Computed values

compound	symmetry	theory	result
YMg₂Pt₂	I4/mmm, no. 139	r2SCAN meta-GGA	absorption cross section per particle volume (C_abs/V) for a small sphere immersed in water, 400 to 700 nm 24 μm²/μm³; absorption cross section per particle volume (C_abs/V) for a small sphere immersed in water, 700 to 1350 nm 5.4 μm²/μm³
La3PtGa5O14	P321	r2SCAN shifted to the HSE06 gap	static index of refraction (electronic only) 1.95; high-frequency dielectric constant 3.80; refractive index at a wavelength of 589 nm 1.99; long-wavelength Δn 0.044; birefringence at 589 nm 0.048; Abbe number (νd) 37
NbGa₂	Pnma, no. 62	r2SCAN meta-GGA	absorption cross section per particle volume (C_abs/V) for a small sphere immersed in water, 400 to 700 nm 11 μm²/μm³; absorption cross section per particle volume (C_abs/V) for a small sphere immersed in water, 700 to 1350 nm 4.3 μm²/μm³
Zr₅Ti	Amm2, no. 38	r2SCAN meta-GGA	enthalpy of formation 0.05 eV per atom
MnGeO₃	C2/c, no. 15	r2SCAN+U	⟨q_Bader⟩(Mn) 1.58 e; ⟨q_Bader⟩(Ge) 2.45 e; ⟨q_Bader⟩(O) -1.34 e
AgHg2I5	P1	r2SCAN+rVV10	EFG tensor eigenvalue Vzz for Ag 9.09 ×10²¹ V/m²; η of the EFG at Ag 0.36
La₂Ir₄GaGe₃	P-4m2, no. 115	r2SCAN meta-GGA	incompressibility 159 GPa
Ca₃Pt₇Si₄	C2/m, no. 12	r2SCAN meta-GGA	imaginary dielectric function ε2 (interband only) at 3 eV 13; imaginary dielectric function ε2 (interband only) at 5 eV 6.4